Computed values

Calculations on WPd4Pt (P2/m) with r2SCAN meta-GGA yield an average volume per atom of 15.0 Å^3/atom.
Calculations on Na2HoIO6 (P2_1/c) with r2SCAN meta-GGA (remark: 4f levels left out) yield a calculated energy band gap of 3.49 eV.
Calculations on Zr4Fe3Al16 (P4/mmm) with r2SCAN meta-GGA yield an average net Bader charge per Zr atom of 1.10 e, an average net Bader charge per Fe atom of -3.77 e and an average net Bader charge per Al atom of 0.43 e.
Calculations on ScTiRu2 (P4/mmm) with r2SCAN meta-GGA yield an optical absorption per unit volume of a small spherical particle in water between 400 and 700 nm of 8.5 μm²/μm³ and an optical absorption per unit volume of a small spherical particle in water between 700 and 1350 nm of 6.5 μm²/μm³.